DFT results

hexagonal MoC (molybdenum monocarbide) (space group P-6m2), dissolved Mg, rich limits set by the pure elements or spontaneous vacancies, ignoring other compounds; RPBE on r2SCAN geometries (remark: the same calculation in r2SCAN missed its lab check); equilibrium Ea for Mo-vacancy-assisted diffusion from the ground-state site, Mo-rich: 7.94 eV; activation energy for Mo-vacancy-mediated diffusion at equilibrium under C-rich conditions, referenced to the most stable site: 7.57 eV
hexagonal MoP (molybdenum phosphide) (space group P-6m2), dissolved Mn, rich limits set by the pure elements or spontaneous vacancies, ignoring other compounds; RPBE on r2SCAN geometries (remark: the same calculation in r2SCAN missed its lab check); equilibrium Ea for Mo-vacancy-assisted diffusion from the ground-state site, Mo-rich: 5.65 eV; activation energy for Mo-vacancy-mediated diffusion at equilibrium under P-rich conditions, referenced to the most stable site: 4.40 eV
Mo3Si (space group Pm-3n), dissolved Ga, rich limits set by the pure elements or spontaneous vacancies, ignoring other compounds; r²SCAN (remark: this method missed its lab check; this route is in doubt); equilibrium Ea for Mo-vacancy-assisted diffusion from the ground-state site, Mo-rich: 6.60 eV; activation energy for Mo-vacancy-mediated diffusion at equilibrium under Si-rich conditions, referenced to the most stable site: 4.40 eV
orthorhombic MoN (molybdenum mononitride) (space group Pnma), dissolved Rh, rich limits set by the pure elements or spontaneous vacancies, ignoring other compounds; optB86b-vdW on r2SCAN geometries (remark: the same calculation in r2SCAN missed its lab check; the perfect host can distort, which makes this less sure; this route is in doubt); equilibrium Ea for Mo-vacancy-assisted diffusion from the ground-state site, Mo-rich: 3.64 eV; activation energy for Mo-vacancy-mediated diffusion at equilibrium under N-rich conditions, referenced to the most stable site: 2.57 eV
cubic Mo3Al (space group Pm-3n), dissolved Co, rich limits set by the pure elements or spontaneous vacancies, ignoring other compounds; optB86b-vdW on r2SCAN geometries (remark: the same calculation in r2SCAN missed its lab check; this route is in doubt); equilibrium Ea for Mo-vacancy-assisted diffusion from the ground-state site, Mo-rich: 6.11 eV; activation energy for Mo-vacancy-mediated diffusion at equilibrium under Al-rich conditions, referenced to the most stable site: 5.32 eV